Computed values

Q: What does DFT-LDA give for the (010) NbZrHfN3 surface in Imm2 (9.0 Å film) (remark: doubtful)?
A: The mean density of states in a window of roughly ±0.2 eV centred on EF is 0.408 states/eV per atom.

Q: What does DFT (PBEsol) give for NaCl-type SnAs?
A: The mean density of states in a window of roughly ±0.2 eV centred on EF is 0.310 states/eV per atom and the mean carrier speed at the Fermi energy is 15.17 10⁵ m/s.

Q: What does optB86b-vdW give for α-W?
A: The mean density of states in a window of roughly ±0.2 eV centred on EF is 0.456 states/eV per atom and the mean carrier speed at the Fermi energy is 8.258 10⁵ m/s.

Q: What does DFT (PBEsol) give for the (100) NiPdGe2 surface in Pmn21 (5.3 Å film)?
A: The mean density of states in a window of roughly ±0.2 eV centred on EF is 0.442 states/eV per atom.

Q: What does DFT (PBE) give for the (101) surface of ScMo2Ga4 in I4/mmm (8.2 Å film)?
A: The mean density of states in a window of roughly ±0.2 eV centred on EF is 0.541 states/eV per atom.

Task: estimate the PBE+D3(BJ) result for a freestanding sheet of SbNbSe4 in P2/m (1 layer).
Answer: mean density of states in a window of roughly ±0.2 eV centred on EF 0.209 states/eV per atom

Task: estimate the DFT (PBE) result for a film, in (110) orientation, of HfC (about 14 Å thick, with Zr for the outermost Hf) (remark: doubtful).
Answer: mean density of states in a window of roughly ±0.2 eV centred on EF 0.302 states/eV per atom

Task: estimate the r2SCAN meta-GGA result for MoW2 in Cmmm.
Answer: mean density of states in a window of roughly ±0.2 eV centred on EF 0.463 states/eV per atom

Task: estimate the DFT (PBEsol) result for the (001) C49 TiSi2 surface in Cmcm (5.3 Å film).
Answer: mean density of states in a window of roughly ±0.2 eV centred on EF 0.455 states/eV per atom

Q: What does DFT (PBE) give for AlCo2Ta in P4/mmm?
A: The mean density of states in a window of roughly ±0.2 eV centred on EF is 0.709 states/eV per atom and the mean carrier speed at the Fermi energy is 3.773 10⁵ m/s.

Q: What does DFT (PBEsol) give for the (110) surface of CoAgAl2 in P4/mmm (4.0 Å film)?
A: The mean density of states in a window of roughly ±0.2 eV centred on EF is 0.681 states/eV per atom and the maximum atom-resolved spin moment is 0.513 μ_B.

Task: estimate the DFT-LDA result for a freestanding sheet of SbP2 in P21/m (2 layers).
Answer: mean density of states in a window of roughly ±0.2 eV centred on EF 0.208 states/eV per atom